Simulation summary

With HSE06@PBE, we obtain for WMoS₃Se [P3m1] (-2.4% axial strain in the [0001] direction) a computed band gap Eg of 0.97 eV.